Simulation summary

Cs$_{4}$O$_{5}$At (space group I4, #79), neutral $\mathrm{V_{Cs}}$, 30-site supercell
functional: HSE06
remark: doubtful: the average over energy may be far from the value at the Fermi level itself, and can even change the other way
density of states within about 0.4 eV of the Fermi energy: 0.264 states/eV per atom

titanium(II) sulfide (space group P6$_{3}$/mmc, #194), $\mathrm{Br_{S}}$, 1 in every 18 substituted
functional: vdW-DF3-opt2
density of states within about 0.4 eV of the Fermi energy: 0.670 states/eV per atom

Ag8Sn3 (space group C2/m), Al substituting for Sn (next to 11 Ag and 1 Sn), 1 in 9
functional: vdW-DF
density of states within about 0.4 eV of the Fermi energy: 0.295 states/eV per atom

zirconium monosulfide (space group P4/nmm, #129), $\mathrm{Mg_{Zr}}$, doped with 5% magnesium
functional: BEEF-vdW
density of states within about 0.4 eV of the Fermi energy: 0.569 states/eV per atom

Y$_{2}$Sc$_{4}$Ge$_{3}$O$_{2}$ (space group I4/mmm, #139), neutral $\mathrm{H_{i}}$, 33-site supercell
functional: HSE06
density of states within about 0.4 eV of the Fermi energy: 0.352 states/eV per atom

Y$_{8}$C$_{3}$N (space group R$\bar{3}$m, #166)
functional: optB88-vdW
density of states within about 0.4 eV of the Fermi energy: 0.799 states/eV per atom

Sr$_{4}$Au$_{3}$Bi (space group I4/mmm, #139), neutral $\mathrm{V_{Sr}}$, 32-site supercell
functional: PBEsol
density of states within about 0.4 eV of the Fermi energy: 0.451 states/eV per atom

TaMo2BC (space group Pmc21)
functional: HSE06
density of states within about 0.4 eV of the Fermi energy: 0.407 states/eV per atom